Simulation summary

HSE06 on r2SCAN geometries gives an O atom (bonded to 4 Zn; 2.83 Å from the defect) at an O vacancy holding two H (charge 0; as two H on metals; the missing O was bonded to 1 In, 1 Ga and 2 Zn; nearest metals Ga at 1.8 Å, Zn at 1.8 Å, Zn at 2.5 Å, In at 2.9 Å and Zn at 3.5 Å) in amorphous oxide with a metal composition of In:Ga:Zn = 1:3:6 (remark: such values missed their lab check; a learned potential made the glass; includes a lasting rearrangement of the glass) a ¹⁷O quadrupolar coupling constant C_Q of 1.81 MHz. HSE06 on r2SCAN geometries gives an O atom (bonded to 1 In and 2 Ga at 1.88 to 2.08 Å) in InGaZnO4 in the amorphous phase (defect-free, quenched sample 3) (remark: such values missed their lab check; a learned potential made the glass) a ¹⁷O quadrupolar coupling constant C_Q of 3.16 MHz.